Computed values

formula; space group; method; remark; energy relative to the P1 structure [meV/atom]
tetragonal SiO₂; No. 141; r2SCAN; doubtful: it includes the strain energy of another functional's geometry; 158.5